{"compound": "4H-SiC", "system": "point defect Ge_C, 4H structure, h site of the C sublattice, defect charge +1, 1 unpaired e⁻, 1 × 10^20 defects per cm³, scattering by free carriers omitted, mean over directions", "method": "PBEsol (partly with r2SCAN force constants) + T-matrix and Boltzmann transport", "remark": "the same calculation in r2SCAN missed its lab check on dopants that give free carriers; the defect's scattering is probably a little low; leaves out scattering by the defect's spin or reorientation; rough, as its electronic state depends on the k-points; sensitive to a small gap between the defect's levels", "lattice thermal conductivity at room temperature with a boundary scattering length of 20 nm [W/(m·K)]": 22.2, "lattice thermal conductivity at room temperature with a boundary scattering length of 100 nm [W/(m·K)]": 42.8, "lattice thermal conductivity at room temperature with a boundary scattering length of 1000 nm [W/(m·K)]": 68.8}
{"compound": "alpha-Ga2O3", "space_group": "R-3c", "system": "point defect Ta_Ga, charge state +2, free-carrier scattering neglected, defect concentration 1 × 10²⁰ cm⁻³, directionally averaged", "method": "HSE06 (partly with r2SCAN force constants) + T-matrix and Boltzmann transport", "remark": "the same calculation in r2SCAN missed its lab check on dopants that give free carriers", "phonon thermal conductivity at room temperature with the defect's mass mismatch but unchanged force constants [W/(m·K)]": 12.8}